DFT results

Task: estimate the r2SCAN result for interstitial H at the coincidence interface of B20 CoSi(001) with bcc Ta(110) (solute coverage 1 atom per 1.15 nm², 6:15 coincidence cell, 1° rotation, Ta strained 2.7% and -3.2%) (remark: not checked against measurements; an idealized interface, with no sites tried inside the Ta; the host has moments that may be an artifact; the interface was relaxed in a higher electronic state).
Answer: lowest segregation energy relative to an interstitial site in bulk CoSi (negative = favored) -1.37 eV

Task: estimate the RPBE result for interstitial O at the coincidence interface of B20 CoSi(001) with TiN(001) (A = 0.77 nm² per solute, coincidence lattice of 4:9 surface meshes, azimuthal rotation 0°, TiN strained by -2.4% and -2.4%) (remark: not checked against measurements; an idealized interface, with no sites tried inside the TiN; the interface was relaxed in a higher electronic state).
Answer: lowest segregation energy relative to an interstitial site in bulk CoSi (negative = favored) -3.33 eV

Task: estimate the r2SCAN+rVV10 result for interstitial H at the coincidence interface of B20 CoSi(001) with two sheets of graphene (1 solute per 0.77 nm², 4:15 surface-cell coincidence, twist 15°, graphene strain 0.8% and -3%) (remark: not checked against measurements; an idealized interface, with no sites tried inside the graphene; may not be fully relaxed; the host has moments that may be an artifact; the interface was relaxed in a higher electronic state).
Answer: lowest segregation energy relative to an interstitial site in bulk CoSi (negative = favored) -1.08 eV

Task: estimate the PBEsol result for interstitial O at the coincidence interface of B20 CoSi(001) with Ta-terminated WC-type TaN(0001) (A = 1.54 nm² per solute, coincidence lattice of 8:21 surface meshes, azimuthal rotation 0°, TaN strained by -0.5% and -1.5%) (remark: not checked against measurements; an idealized interface, with no sites tried inside the TaN; the interface was relaxed in a higher electronic state).
Answer: lowest segregation energy relative to an interstitial site in bulk CoSi (negative = favored) -3.76 eV

Task: estimate the RPBE result for interstitial C at the coincidence interface of B20 CoSi(001) with Ru(0001) (solute coverage 1 atom per 0.96 nm², 5:15 coincidence cell, 11.6° rotation, Ru strained 2.5% and -1.4%) (remark: not checked against measurements; an idealized interface, with no sites tried inside the Ru; the interface was relaxed in a higher electronic state).
Answer: lowest segregation energy relative to an interstitial site in bulk CoSi (negative = favored) -3.07 eV